Computed values

tetragonal InP3N6(105) (I-42d); r²SCAN (remark: may be polar); surface energy: 1.8 J/m²
Pr4YAu2Bi (I4/mcm); r2SCAN+rVV10; volume: 29 Å³ per atom
TaNb5C6 (P63/mcm), dilute O solute; r²SCAN; heat of solution of O on C's site: -3.01 eV; heat of solution of O on C's site at saturation: 0.73 eV; change of volume by one atom of O on C's site: 0.4 Å³
trigonal Cr2ZrC6Te4 (P-3m1); r²SCAN (remark: the magnetic order is undecided); net moment: 0.5 μB per atom
hexagonal Pt6Ga5Al intermetallic (P-62m); r²SCAN; volume: 17 Å³ per atom
t-Na3SbS4(101); r²SCAN; surface energy: 0.2 J/m²
Li2Sr3B26 (Pbam); HSE; theoretical band gap: 0.9 eV
Ir2Ga (P4/mmm); r²SCAN; density: 17.86 g/cm³; energy above competing phases: 96 meV/atom; cohesive energy: 5.89 eV/atom; states at Fermi level: 0.65 per eV per atom
trigonal BaAc2GeSe2 (P-3m1); r2SCAN+rVV10; energy of formation: -1.9 eV per atom
tetragonal ScGa3Al2 intermetallic (P4/mmm), (113) slab; r²SCAN; work function: 4.2 eV
triclinic Hg8Cd7PdO16 (mercury cadmium palladium oxide) (P-1); HSE; theoretical band gap: 1.4 eV
monoclinic Fe4NiGa intermetallic (C2/m); r²SCAN; shear modulus: 76 GPa; Young's modulus: 197 GPa